orthorhombic BiPd14Pt (Amm2), neutral point defect V_Pd (site 6 of 7), 32-atom supercell, referenced to the pure elements | MS0 (remark: doubtful: it includes the strain energy of another functional's geometry) | formation energy 0.75 eV
CaTi4O8 (R-3m), neutral O vacancy (site 1 of 2), 26-atom cell | DFT-r2SCAN | mean outward shift of the defect site's first shell of neighbours 0.027 Å | largest shift of a host atom 0.099 Å
Co2NiAg (P4/mmm), Zn substituting for Ni, 1 in 8 | DFT-r2SCAN (remark: doubtful) | net spin moment of the cell 35.51 μB
theta-Al2O3 (C2/m), point defect Fe_Al (4-fold site), 1 in every 16 substituted | DFT-HSE06 | lattice constant a 11.84 Å | lattice constant b 2.916 Å | lattice constant c 5.640 Å | mean distance from the doped site to its 4 nearest neighbours 1.857 Å | change in volume per atom 1.030 %